Relaxed structures from a DFT study of these cases:
- MoO2Cl2 adsorbed on a full inhibitor layer of butanethiol (bound by BuSH → C4H9S* + ½ H2; 5.9 per nm²) on bare Mo(110)
- the reaction [C4H9S]* + MoO2Cl2 → Cl* + [C4H9S]MoO2Cl at a full inhibitor layer of butanethiol (bound by BuSH → C4H9S* + ½ H2; 5.9 per nm²) on bare Mo(110)
- the reaction MoO2Cl2 → MoO2Cl2* (between the inhibitors) at a full inhibitor layer of butanethiol (bound by BuSH → C4H9S* + ½ H2; 5.9 per nm²) on bare Mo(110)
- the reaction MoO2Cl2 → MoO2Cl* + Cl* at a full inhibitor layer of butanethiol (bound by BuSH → C4H9S* + ½ H2; 5.9 per nm²) on bare Mo(110)
- MoO2Cl2 adsorbed on a full inhibitor layer of butanethiol (bound by BuSH → C4H9S* + ½ H2; 5.9 per nm²), less one molecule per cell, on bare Mo(110)
- the reaction MoO2Cl2 → MoOCl2* + O* at a full inhibitor layer of butanethiol (bound by BuSH → C4H9S* + ½ H2; 5.9 per nm²), less one molecule per cell, on bare Mo(110)
- the reaction MoO2Cl2 → MoO2Cl2* (between the inhibitors) at a full inhibitor layer of butanethiol (bound by BuSH → C4H9S* + ½ H2; 5.9 per nm²), less one molecule per cell, on bare Mo(110)
- the reaction [C4H9S]* + MoO2Cl2 → Cl* + [C4H9S]MoO2Cl* at a full inhibitor layer of butanethiol (bound by BuSH → C4H9S* + ½ H2; 5.9 per nm²), less one molecule per cell, on bare Mo(110)

They can include metastable forms and reference structures, such as a clean host or a free molecule. Learned potentials proposed many of the starting structures, and made any amorphous part.

A slab (C36Cl2H81Mo89O2S9), relaxed in r2SCAN+rVV10 with the first 44 atoms held:
219
Lattice="12.9631 0 0 -6.1003 11.8623 0 0 0 32.5" pbc="T T F"
Mo 6.482 0 6
Mo 9.15 0.539 6
Mo 11.819 1.078 6
Mo 1.525 1.618 6
Mo 4.194 2.157 6
Mo 6.863 2.696 6
Mo 9.532 3.235 6
Mo -0.762 3.774 6
Mo 1.906 4.314 6
Mo 4.575 4.853 6
Mo 7.244 5.392 6
Mo -3.05 5.931 6
Mo -0.381 6.47 6
Mo 2.288 7.01 6
Mo 4.957 7.549 6
Mo 7.625 8.088 6
Mo -2.669 8.627 6
Mo 0 9.166 6
Mo 2.669 9.706 6
Mo 5.338 10.245 6
Mo -4.957 10.784 6
Mo -2.288 11.323 6
Mo 0 0 8.223
Mo 2.669 0.539 8.223
Mo 5.338 1.078 8.223
Mo 8.007 1.618 8.223
Mo 10.676 2.157 8.223
Mo 0.381 2.696 8.223
Mo 3.05 3.235 8.223
Mo 5.719 3.774 8.223
Mo 8.388 4.314 8.223
Mo -1.906 4.853 8.223
Mo 0.763 5.392 8.223
Mo 3.431 5.931 8.223
Mo 6.1 6.47 8.223
Mo 8.769 7.01 8.223
Mo -1.525 7.549 8.223
Mo 1.144 8.088 8.223
Mo 3.813 8.627 8.223
Mo 6.482 9.166 8.223
Mo -3.813 9.706 8.223
Mo -1.144 10.245 8.223
Mo 1.525 10.784 8.223
Mo 4.194 11.323 8.223
Mo 9.144 0.538 10.45
Mo 11.793 1.097 10.422
Mo 1.543 1.607 10.444
Mo 6.837 2.721 10.436
Mo 1.886 4.343 10.443
Mo -3.056 5.948 10.443
Mo 7.609 8.097 10.439
Mo -2.657 8.617 10.444
Mo 2.652 9.714 10.425
Mo 5.349 10.223 10.437
Mo -4.95 10.785 10.449
Mo -2.305 11.34 10.423
Mo 0.394 11.842 10.432
Mo 4.181 2.163 10.467
Mo 9.545 3.24 10.49
Mo -0.772 3.773 10.472
Mo 4.562 4.854 10.453
Mo 7.245 5.38 10.453
Mo -0.407 6.474 10.468
Mo 2.292 6.997 10.452
Mo 4.969 7.541 10.465
Mo 0.013 9.166 10.458
Mo 6.848 11.855 12.542
Mo 5.333 1.042 12.578
Mo 7.966 1.593 12.556
Mo 0.376 2.67 12.574
Mo 3.079 3.206 12.616
Mo 6.108 6.471 12.598
Mo 8.794 6.979 12.586
Mo 1.171 8.079 12.588
Mo 3.833 8.606 12.576
Mo -3.779 9.683 12.559
Mo -1.129 10.243 12.565
Mo 4.211 11.274 12.56
Mo 10.612 2.082 12.749
Mo 5.764 3.772 12.681
Mo 8.368 4.324 12.658
Mo -1.883 4.833 12.693
Mo 0.837 5.384 12.655
Mo 3.433 5.916 12.693
Mo -1.5 7.538 12.696
Mo 6.513 9.182 12.733
Mo 1.536 10.786 12.75
Mo 2.622 0.493 12.765
S 9.151 0.571 14.367
S 3.966 1.862 14.402
S -1.037 3.33 14.401
S 0.178 9.474 14.422
S -4.909 10.909 14.373
S -2.829 6.553 14.544
S 5.185 7.965 14.451
S 7.145 3.744 14.712
S 2.181 5.183 14.685
H 7.352 6.023 15.562
H 2.359 7.42 15.622
H -2.659 8.67 15.667
H 5.119 9.909 15.802
H 0.07 11.31 15.902
H 1.043 0.752 15.986
H 4.082 3.525 16.049
C 7.077 5.065 16.011
C 2.121 6.441 16.045
C -2.865 7.665 16.045
C 9.026 1.085 16.145
H 8.964 2.173 16.076
H -0.943 4.958 16.077
C 5.073 8.854 16.087
C 0.059 10.238 16.114
C -5.039 11.529 16.12
C 3.945 2.449 16.163
C -1.073 3.88 16.164
H 6.035 5.121 16.342
H 1.083 6.457 16.392
H -3.904 7.627 16.382
H 8.056 0.716 16.485
H 2.927 2.274 16.52
H 10.88 3.679 16.525
H 4.066 8.64 16.452
H -0.936 9.973 16.478
H 6.942 11.208 16.475
H 11.117 0.874 16.57
H 5.977 1.946 16.608
H 0.969 3.396 16.565
H -2.959 11.279 16.56
H 7.122 8.666 16.686
H 2.125 10.035 16.658
H 9.035 4.673 16.769
H 4.099 6.098 16.794
H -0.881 7.302 16.768
C 10.156 0.639 17.044
C -3.926 11.093 17.045
C 4.993 1.863 17.084
C -0.005 3.287 17.055
C 8.005 4.661 17.145
C -1.912 7.235 17.139
C 6.125 8.479 17.105
C 1.138 9.833 17.094
H -0.175 2.217 17.21
C 3.066 6.019 17.157
H -3.987 10.015 17.221
H 4.029 11.415 17.181
H 4.804 0.8 17.259
H 6.071 7.407 17.315
H 1.09 8.756 17.277
H 7.791 3.623 17.428
H 2.902 4.96 17.381
H -2.089 6.185 17.39
H 8.125 6.575 18.125
H 2.191 1.06 18.161
H 10.106 2.425 18.237
H 5.153 3.689 18.202
H 0.147 5.087 18.215
H 3.046 7.884 18.235
H -1.94 9.131 18.159
H 5.993 10.342 18.171
H 1.002 11.67 18.196
C 10.051 1.342 18.4
C 4.988 2.625 18.412
C 0.005 4.016 18.399
C 7.905 5.536 18.387
C 2.903 6.82 18.443
C -2.064 8.073 18.404
C 5.942 9.272 18.398
C 0.975 10.597 18.407
C -4.005 11.851 18.37
H 9.057 1.155 18.821
H 6.87 5.526 18.75
H 1.872 6.715 18.798
H -3.088 7.968 18.778
H 4.932 9.096 18.784
H -0.023 10.399 18.812
H -4.998 11.718 18.812
H 3.994 2.554 18.867
H 2.072 3.595 18.893
H -0.978 3.915 18.876
H -1.957 11.43 18.943
H 12.118 1.023 18.986
H 7.03 2.171 18.989
H 7.979 9.067 19.103
H 3.031 10.39 19.066
H 9.878 5.078 19.164
H 4.902 6.492 19.209
H -0.05 7.799 19.156
C 1.081 3.511 19.345
C 11.113 0.916 19.401
C 6.024 2.138 19.414
C -2.954 11.436 19.389
C 8.837 5.076 19.5
C 3.866 6.377 19.536
C -1.081 7.684 19.499
C 6.962 8.94 19.479
C 2.021 10.259 19.46
H 0.924 2.46 19.593
H 5.824 1.11 19.723
H 4.894 11.735 19.698
H 8.596 4.059 19.819
H 3.713 5.326 19.795
H -1.216 6.643 19.802
H 6.858 7.907 19.819
H 1.926 9.225 19.798
H -3.153 10.435 19.778
H 3.162 0.263 20.233
H 11.069 1.521 20.309
H 6.018 2.757 20.313
H 1.092 4.073 20.28
H 6.85 9.599 20.341
H 1.92 10.904 20.335
H 8.772 5.725 20.375
H 3.74 6.966 20.446
H -1.207 8.308 20.386
O 0.554 0.126 21.362
O 2.543 2.002 21.922
Mo 1.085 1.316 22.45
Cl -0.519 2.928 22.661
Cl 1.343 0.42 24.519

A slab (C36Cl2H81Mo89O2S9), relaxed in r2SCAN+rVV10 with the first 44 atoms held:
219
Lattice="12.9631 0 0 -6.1003 11.8623 0 0 0 32.5" pbc="T T F"
Mo 6.482 0 6
Mo 9.15 0.539 6
Mo 11.819 1.078 6
Mo 1.525 1.618 6
Mo 4.194 2.157 6
Mo 6.863 2.696 6
Mo 9.532 3.235 6
Mo -0.762 3.774 6
Mo 1.906 4.314 6
Mo 4.575 4.853 6
Mo 7.244 5.392 6
Mo -3.05 5.931 6
Mo -0.381 6.47 6
Mo 2.288 7.01 6
Mo 4.957 7.549 6
Mo 7.625 8.088 6
Mo -2.669 8.627 6
Mo 0 9.166 6
Mo 2.669 9.706 6
Mo 5.338 10.245 6
Mo -4.957 10.784 6
Mo -2.288 11.323 6
Mo 0 0 8.223
Mo 2.669 0.539 8.223
Mo 5.338 1.078 8.223
Mo 8.007 1.618 8.223
Mo 10.676 2.157 8.223
Mo 0.381 2.696 8.223
Mo 3.05 3.235 8.223
Mo 5.719 3.774 8.223
Mo 8.388 4.314 8.223
Mo -1.906 4.853 8.223
Mo 0.763 5.392 8.223
Mo 3.431 5.931 8.223
Mo 6.1 6.47 8.223
Mo 8.769 7.01 8.223
Mo -1.525 7.549 8.223
Mo 1.144 8.088 8.223
Mo 3.813 8.627 8.223
Mo 6.482 9.166 8.223
Mo -3.813 9.706 8.223
Mo -1.144 10.245 8.223
Mo 1.525 10.784 8.223
Mo 4.194 11.323 8.223
Mo 9.136 0.537 10.446
Mo 11.795 1.096 10.423
Mo 6.834 2.724 10.43
Mo 1.888 4.331 10.448
Mo 2.298 7.004 10.435
Mo -2.642 8.617 10.431
Mo 2.647 9.717 10.418
Mo 5.351 10.225 10.437
Mo -4.955 10.784 10.447
Mo -2.303 11.337 10.433
Mo 0.397 11.843 10.434
Mo 1.558 1.618 10.472
Mo 4.186 2.152 10.461
Mo 9.548 3.245 10.496
Mo -0.764 3.755 10.453
Mo 4.539 4.844 10.48
Mo 7.242 5.382 10.455
Mo -3.054 5.945 10.452
Mo -0.407 6.463 10.479
Mo 4.973 7.55 10.452
Mo 7.624 8.097 10.451
Mo 0.014 9.177 10.456
Mo 12.93 0.003 12.55
Mo 5.324 1.064 12.568
Mo 7.968 1.593 12.561
Mo 0.33 2.665 12.576
Mo 0.796 5.42 12.602
Mo 6.118 6.471 12.581
Mo 8.782 6.997 12.585
Mo 1.186 8.089 12.587
Mo 3.831 8.616 12.564
Mo -3.771 9.688 12.555
Mo -1.134 10.247 12.585
Mo 4.208 11.273 12.557
Mo 10.593 2.078 12.727
Mo 5.777 3.782 12.677
Mo 8.349 4.323 12.659
Mo 3.456 5.953 12.661
Mo -1.494 7.572 12.672
Mo 2.59 0.485 12.757
Mo 3.041 3.263 12.765
Mo -1.891 4.844 12.775
Mo 6.516 9.175 12.757
Mo 1.526 10.794 12.768
S -5.004 10.735 14.338
S 9.029 0.462 14.388
S 3.921 1.736 14.378
S -1.097 3.254 14.399
S 5.149 7.932 14.439
S 0.204 9.389 14.412
S 2.246 4.853 14.492
S -2.702 6.407 14.466
S 7.134 3.73 14.725
H 7.743 5.815 15.837
H -0.829 6.484 15.914
H 5.194 9.831 15.874
H 6.025 5.454 16.021
H 3.027 6.55 15.981
C 4.823 8.818 16.044
C 8.695 0.98 16.149
C 7.026 5.021 16.06
H 3.983 5.059 16.125
C 2.969 5.464 16.09
C -1.851 6.848 16.056
H -1.829 7.939 16.078
H 3.732 8.878 16.079
H 7.603 1 16.212
H 9.029 2.018 16.17
C 4.038 2.084 16.176
H 4.905 2.75 16.245
C -1.19 3.358 16.227
C 0.176 9.829 16.229
C -5.042 10.885 16.181
H 0.588 10.84 16.265
H 1.407 0.037 16.385
H 4.749 0.085 16.366
H 3.138 2.638 16.438
H 10.712 3.33 16.486
H -0.791 4.341 16.482
H -0.888 9.891 16.467
H 6.864 10.831 16.456
H 12.168 1.286 16.612
H 0.634 2.298 16.562
H 8.411 8.839 16.604
H -3.174 9.927 16.623
C -0.406 2.264 16.911
C -4.228 9.841 16.912
C 4.235 0.819 16.99
H 1.952 8.864 16.981
H 10.412 0.117 17.119
H 10.149 5.239 17.111
H 0.498 7.891 17.119
H 3.262 0.389 17.243
H 1.15 5.503 17.221
H 6.473 8.084 17.222
C 0.881 8.912 17.206
H 2.866 10.99 17.22
C 9.325 0.162 17.254
H 2.018 3.984 17.341
C 2.154 5.071 17.303
C -2.516 6.274 17.29
C 5.384 8.173 17.288
H 8.336 3.974 17.407
C 7.302 4.341 17.393
H 4.996 7.153 17.378
H 6.674 3.446 17.481
H -3.436 6.824 17.495
H 6.048 1.369 17.986
H -0.649 5.817 18.238
C 5.034 1.06 18.265
C -0.464 2.431 18.427
C -4.391 10.034 18.42
H 5.403 9.989 18.44
H 7.685 6.126 18.539
C -1.582 6.332 18.496
C 4.985 8.979 18.519
H 3.899 9.118 18.504
C 8.991 0.792 18.611
H 9.3 1.845 18.592
H 3.857 5.204 18.603
C 7.062 5.227 18.608
C 2.815 5.544 18.594
H 6.027 5.583 18.593
H 2.852 6.637 18.593
C 0.66 9.443 18.626
H 7.906 0.805 18.745
H 4.405 3.093 18.712
H -0.108 3.434 18.689
H -1.302 7.37 18.695
H 7.504 10.084 18.652
H 1.054 10.462 18.697
H -3.976 11.003 18.711
H 5.137 0.118 18.808
H 1.397 1.407 18.838
H 11.455 2.385 18.755
H -0.419 9.542 18.798
H -0.024 0.38 18.96
H 8.771 7.977 19.062
H -2.679 8.888 19.088
C 0.354 1.384 19.161
C 4.418 2.105 19.182
C -3.753 8.954 19.27
H 3.396 1.833 19.447
H 10.566 4.649 19.583
H 2.342 8.481 19.613
H 10.717 0.072 19.721
H 0.828 7.585 19.736
C 1.262 8.587 19.729
C 9.627 0.09 19.801
C 2.11 5.04 19.844
C -2.165 5.704 19.751
C 5.401 8.343 19.836
H 2.147 3.949 19.898
C 7.332 4.501 19.918
H 1.059 5.337 19.855
H 6.482 8.193 19.881
H 3.177 10.921 19.883
H 6.677 3.634 20.023
H 8.361 4.142 19.965
H 4.927 7.366 19.966
H 4.978 2.187 20.114
H -3.084 6.205 20.06
H 0.339 1.536 20.242
H -3.887 9.165 20.331
H -1.464 5.764 20.586
H 9.363 0.594 20.732
H 1.079 9.037 20.704
H 5.114 8.967 20.684
H 7.168 5.151 20.78
H 2.573 5.435 20.75
O -2.705 11.498 20.863
O 0.097 11.489 21.097
Mo -1.378 11.074 21.836
Cl -1.438 8.82 22.228
Cl 4.554 0.185 23.886

A slab (C36Cl2H81Mo89O2S9, net moment 0.5 μB), relaxed in r2SCAN+rVV10 with the first 44 atoms held:
219
Lattice="12.9631 0 0 -6.1003 11.8623 0 0 0 32.5" pbc="T T F"
Mo 6.482 0 6
Mo 9.15 0.539 6
Mo 11.819 1.078 6
Mo 1.525 1.618 6
Mo 4.194 2.157 6
Mo 6.863 2.696 6
Mo 9.532 3.235 6
Mo -0.762 3.774 6
Mo 1.906 4.314 6
Mo 4.575 4.853 6
Mo 7.244 5.392 6
Mo -3.05 5.931 6
Mo -0.381 6.47 6
Mo 2.288 7.01 6
Mo 4.957 7.549 6
Mo 7.625 8.088 6
Mo -2.669 8.627 6
Mo 0 9.166 6
Mo 2.669 9.706 6
Mo 5.338 10.245 6
Mo -4.957 10.784 6
Mo -2.288 11.323 6
Mo 0 0 8.223
Mo 2.669 0.539 8.223
Mo 5.338 1.078 8.223
Mo 8.007 1.618 8.223
Mo 10.676 2.157 8.223
Mo 0.381 2.696 8.223
Mo 3.05 3.235 8.223
Mo 5.719 3.774 8.223
Mo 8.388 4.314 8.223
Mo -1.906 4.853 8.223
Mo 0.763 5.392 8.223
Mo 3.431 5.931 8.223
Mo 6.1 6.47 8.223
Mo 8.769 7.01 8.223
Mo -1.525 7.549 8.223
Mo 1.144 8.088 8.223
Mo 3.813 8.627 8.223
Mo 6.482 9.166 8.223
Mo -3.813 9.706 8.223
Mo -1.144 10.245 8.223
Mo 1.525 10.784 8.223
Mo 4.194 11.323 8.223
Mo 11.794 1.098 10.423
Mo 1.543 1.607 10.444
Mo 6.837 2.721 10.435
Mo 1.886 4.343 10.443
Mo -3.056 5.949 10.441
Mo 7.609 8.097 10.44
Mo -2.657 8.617 10.444
Mo 2.652 9.714 10.426
Mo 5.348 10.224 10.437
Mo -2.305 11.339 10.423
Mo 0.393 11.842 10.433
Mo 9.144 0.538 10.45
Mo 4.18 2.163 10.466
Mo 9.544 3.239 10.488
Mo -0.774 3.774 10.473
Mo 4.562 4.854 10.456
Mo 7.245 5.381 10.454
Mo -0.405 6.475 10.465
Mo 2.292 6.997 10.454
Mo 4.97 7.542 10.464
Mo 0.013 9.166 10.459
Mo -4.95 10.785 10.45
Mo 6.85 11.855 12.543
Mo 5.333 1.042 12.579
Mo 7.966 1.593 12.556
Mo 0.379 2.67 12.576
Mo 3.075 3.205 12.617
Mo 6.108 6.47 12.599
Mo 8.797 6.977 12.59
Mo 1.17 8.078 12.587
Mo 3.834 8.605 12.575
Mo -3.777 9.682 12.561
Mo -1.129 10.241 12.566
Mo 4.211 11.275 12.559
Mo 10.613 2.081 12.75
Mo 5.764 3.772 12.68
Mo 8.372 4.324 12.655
Mo -1.878 4.829 12.688
Mo 0.836 5.382 12.655
Mo 3.436 5.918 12.693
Mo -1.5 7.536 12.696
Mo 6.512 9.18 12.732
Mo 1.538 10.787 12.75
Mo 2.623 0.494 12.766
S 9.148 0.567 14.367
S 3.966 1.862 14.403
S -1.039 3.328 14.401
S 0.181 9.473 14.42
S -4.908 10.909 14.375
S -2.826 6.555 14.55
S 5.185 7.964 14.452
S 7.146 3.744 14.708
S 2.185 5.175 14.681
H 7.354 6.02 15.56
H 2.352 7.411 15.626
H -2.654 8.68 15.663
H 5.127 9.912 15.799
H 0.07 11.306 15.902
H 1.051 0.756 15.983
C 7.078 5.062 16.009
C 2.119 6.43 16.048
C -2.864 7.677 16.044
C 9.019 1.077 16.146
H 8.951 2.165 16.078
H 4.069 3.52 16.054
H -0.968 4.947 16.086
C 5.076 8.858 16.086
C 0.061 10.233 16.113
C -5.035 11.533 16.121
C 3.941 2.442 16.166
C -1.084 3.867 16.168
H 6.036 5.118 16.338
H 1.081 6.439 16.395
H -3.904 7.643 16.379
H 8.05 0.703 16.484
H 2.925 2.257 16.523
H 10.87 3.653 16.526
H 4.068 8.648 16.45
H -0.935 9.966 16.476
H 6.945 11.217 16.476
H 11.111 0.876 16.572
H 5.978 1.953 16.609
H 0.962 3.395 16.564
H -2.955 11.282 16.565
H 7.123 8.663 16.69
H 2.126 10.034 16.66
H 9.035 4.666 16.765
H 4.1 6.09 16.792
H -0.881 7.31 16.77
C 10.15 0.636 17.045
C -3.924 11.095 17.047
C 4.995 1.862 17.086
C -0.011 3.283 17.057
C 8.005 4.657 17.142
C -1.913 7.245 17.139
C 6.125 8.479 17.106
C 1.139 9.829 17.093
H -0.174 2.213 17.215
C 3.068 6.01 17.157
H -3.986 10.017 17.222
H 4.028 11.411 17.18
H 4.813 0.798 17.26
H 6.066 7.407 17.317
H 1.093 8.751 17.274
H 7.789 3.621 17.428
H 2.905 4.951 17.384
H -2.093 6.194 17.388
H 8.126 6.574 18.117
H 2.189 1.061 18.168
H 10.092 2.419 18.242
H 5.149 3.688 18.205
H 0.141 5.085 18.214
H 3.049 7.877 18.232
H -1.939 9.138 18.166
H 5.997 10.343 18.173
H 0.996 11.663 18.201
C 10.04 1.335 18.402
C 4.985 2.624 18.414
C 0.001 4.014 18.4
C 7.909 5.535 18.383
C 2.906 6.813 18.442
C -2.064 8.079 18.407
C 5.943 9.274 18.4
C 0.971 10.588 18.409
C -4.006 11.852 18.373
H 6.876 5.525 18.75
H 9.046 1.144 18.821
H 1.874 6.71 18.798
H -3.089 7.975 18.781
H 4.931 9.1 18.784
H -0.027 10.386 18.812
H -4.999 11.717 18.814
H 3.991 2.551 18.867
H 2.068 3.591 18.89
H -0.981 3.913 18.879
H 12.107 1.023 18.992
H 7.027 2.174 18.997
H -1.958 11.433 18.951
H 7.978 9.062 19.107
H 3.027 10.387 19.072
H 9.885 5.079 19.151
H 4.904 6.482 19.21
H -0.051 7.795 19.156
C 1.078 3.51 19.344
C 11.102 0.911 19.404
C 6.019 2.138 19.419
C -2.957 11.435 19.394
C 8.846 5.08 19.493
C 3.867 6.372 19.537
C -1.082 7.683 19.5
C 6.959 8.938 19.482
C 2.016 10.249 19.462
H 0.92 2.458 19.592
H 5.82 1.11 19.727
H 4.888 11.728 19.697
H 8.607 4.065 19.819
H 3.71 5.324 19.802
H -1.22 6.642 19.801
H 6.852 7.906 19.821
H 1.926 9.213 19.794
H -3.156 10.434 19.78
H 3.154 0.26 20.24
H 11.054 1.512 20.313
H 6.009 2.756 20.318
H 1.09 4.07 20.279
H 6.848 9.598 20.344
H 1.911 10.889 20.34
H 8.786 5.733 20.365
H 3.743 6.967 20.444
H -1.204 8.306 20.389
O 0.536 0.107 21.338
O 2.53 2.002 21.905
Mo 1.066 1.31 22.418
Cl -0.55 2.92 22.623
Cl 1.297 0.437 24.506

A slab (C36Cl2H81Mo89O2S9), relaxed in r2SCAN+rVV10 with the first 44 atoms held:
219
Lattice="12.9631 0 0 -6.1003 11.8623 0 0 0 32.5" pbc="T T F"
Mo 6.482 0 6
Mo 9.15 0.539 6
Mo 11.819 1.078 6
Mo 1.525 1.618 6
Mo 4.194 2.157 6
Mo 6.863 2.696 6
Mo 9.532 3.235 6
Mo -0.762 3.774 6
Mo 1.906 4.314 6
Mo 4.575 4.853 6
Mo 7.244 5.392 6
Mo -3.05 5.931 6
Mo -0.381 6.47 6
Mo 2.288 7.01 6
Mo 4.957 7.549 6
Mo 7.625 8.088 6
Mo -2.669 8.627 6
Mo 0 9.166 6
Mo 2.669 9.706 6
Mo 5.338 10.245 6
Mo -4.957 10.784 6
Mo -2.288 11.323 6
Mo 0 0 8.223
Mo 2.669 0.539 8.223
Mo 5.338 1.078 8.223
Mo 8.007 1.618 8.223
Mo 10.676 2.157 8.223
Mo 0.381 2.696 8.223
Mo 3.05 3.235 8.223
Mo 5.719 3.774 8.223
Mo 8.388 4.314 8.223
Mo -1.906 4.853 8.223
Mo 0.763 5.392 8.223
Mo 3.431 5.931 8.223
Mo 6.1 6.47 8.223
Mo 8.769 7.01 8.223
Mo -1.525 7.549 8.223
Mo 1.144 8.088 8.223
Mo 3.813 8.627 8.223
Mo 6.482 9.166 8.223
Mo -3.813 9.706 8.223
Mo -1.144 10.245 8.223
Mo 1.525 10.784 8.223
Mo 4.194 11.323 8.223
Mo 9.145 0.535 10.425
Mo 11.812 1.107 10.425
Mo 6.826 2.7 10.437
Mo 1.922 4.309 10.421
Mo 4.533 4.861 10.427
Mo 7.253 5.383 10.446
Mo 2.302 7.036 10.429
Mo 4.975 7.556 10.443
Mo 7.619 8.101 10.427
Mo -2.661 8.594 10.373
Mo 2.656 9.717 10.404
Mo 5.373 10.228 10.43
Mo -4.957 10.79 10.439
Mo 6.484 0.008 10.532
Mo 1.542 1.624 10.517
Mo 4.179 2.141 10.486
Mo 9.511 3.251 10.485
Mo -0.758 3.757 10.463
Mo 9.91 5.92 10.481
Mo -0.393 6.461 10.452
Mo 0.004 9.159 10.474
Mo -2.269 11.353 10.499
Mo 5.728 3.783 12.522
Mo 0.794 5.458 12.498
Mo -3.763 9.627 12.538
Mo 4.219 11.239 12.504
Mo 12.905 0.051 12.638
Mo 8.108 1.605 12.642
Mo 10.682 2.099 12.635
Mo 3.491 5.945 12.636
Mo 6.12 6.454 12.572
Mo 8.813 6.976 12.585
Mo 3.861 8.602 12.567
Mo -1.225 10.16 12.571
Mo 2.603 0.51 12.696
Mo 0.315 2.788 12.731
Mo -1.969 4.819 12.731
Mo 1.238 8.114 12.651
Mo 6.515 9.167 12.73
Mo 1.516 10.782 12.747
Mo 2.995 3.273 12.786
Mo 8.304 4.233 12.802
Mo -1.498 7.596 12.78
Mo 5.383 1.089 12.856
O -0.329 4.556 14.005
S 9.035 0.133 14.345
S -5.04 10.573 14.276
S 5.238 7.85 14.42
S 6.772 2.867 14.459
S 9.409 5.593 14.453
S -0.235 11.16 14.459
S -0.852 1.679 14.566
S 3.432 1.732 14.625
S 2.444 5.045 14.661
Mo 0.058 6.494 14.664
O -1.42 7.635 14.75
Cl 1.595 8.284 15.129
H 1.439 1.42 15.931
H -1.684 3.355 15.993
H 5.12 3.511 16.019
H 4.407 5.39 16.017
H -1.964 10.931 16.025
C 8.725 0.48 16.121
C 2.38 1.918 16.148
C -0.848 2.677 16.133
C 6.205 3.507 16.144
H 5.433 9.507 16.106
C -5.005 10.648 16.101
H 7.641 0.572 16.186
H 2.173 2.982 16.197
H 0.058 3.28 16.16
H 6.568 4.538 16.156
C 3.349 5.563 16.198
H 3.173 6.637 16.221
C 5.067 8.482 16.168
C -0.894 11.068 16.18
H 9.163 1.471 16.276
C 9.169 5.918 16.261
H 8.115 6.201 16.334
H 3.986 8.53 16.311
H -3.244 9.436 16.311
H -3.16 6.79 16.437
H 8.234 8.547 16.395
H 6.92 10.713 16.433
H -4.513 11.58 16.351
H 5.366 0.212 16.566
C -4.266 9.485 16.703
H 9.107 3.845 16.751
H -0.635 9.023 16.801
H 2.736 10.349 16.932
H 0.783 10.019 17.01
H 4.239 11.242 17.035
Cl -0.266 6.128 17.129
C -0.305 10.022 17.098
C 3.153 11.341 17.126
H -2.348 4.67 17.152
C 9.531 4.763 17.169
H 6.808 7.712 17.195
H 3.339 0.375 17.314
H 11.051 1.2 17.267
H 6.222 1.718 17.336
H 1.755 4.671 17.32
H 5.413 6.659 17.273
C 5.723 7.707 17.294
H -0.18 1.087 17.413
C 3.064 1.426 17.409
C 11.957 1.8 17.358
C 6.602 2.743 17.388
H 4.008 1.964 17.536
H 7.687 2.661 17.468
C 2.809 4.919 17.466
H 3.341 3.99 17.675
C -4.25 9.633 18.219
H 2.397 6.783 18.423
H -2.556 8.313 18.439
H -3.77 10.583 18.476
C 2.77 11.82 18.528
H 7.779 0.009 18.59
H 1.379 0.87 18.598
C -1.078 2.632 18.635
H 10.96 3.205 18.602
H -0.276 3.377 18.63
H 4.972 3.464 18.609
C 9.069 4.953 18.628
H 8.189 5.606 18.64
C 5.322 8.328 18.631
H 5.583 9.391 18.618
H 7.687 9.714 18.592
C -0.673 10.297 18.555
H 9.221 0.99 18.655
C 2.207 1.578 18.661
H 1.756 2.573 18.691
C 6.062 3.397 18.661
H 6.419 4.428 18.72
C 2.888 5.837 18.679
H 8.858 7.559 18.742
H 4.233 8.292 18.714
H -1.758 10.328 18.663
H -0.32 11.296 18.84
H 3.932 6.062 18.908
C -3.539 8.476 18.885
H 8.716 3.993 19.012
H -2.224 6.265 19.129
H -0.435 8.247 19.22
H 0.999 9.234 19.423
C -0.09 9.247 19.491
C 10.127 5.494 19.592
H 2.97 9.927 19.568
H 1.156 5.048 19.697
C 3.305 10.96 19.662
H 4.396 10.952 19.674
C 5.953 7.66 19.844
H 7.038 7.773 19.846
H 3.462 0.34 19.932
C 2.983 1.323 19.944
H 6.077 1.605 19.883
C 11.911 1.826 19.926
C 6.461 2.629 19.914
H -2.154 4.708 19.913
C 2.212 5.237 19.904
H 5.735 6.589 19.867
H -0.172 1.184 19.991
H 11.031 1.188 20.013
H 7.547 2.566 20.016
H -3.405 8.627 19.959
H 3.769 2.067 20.084
H 2.678 4.29 20.192
H 9.659 5.91 20.487
H -0.36 9.44 20.532
H 2.963 11.335 20.63
H 2.328 1.366 20.817
H -1.041 2.488 20.796
H 6.068 3.104 20.815
H 2.271 5.91 20.762
H 5.572 8.094 20.772
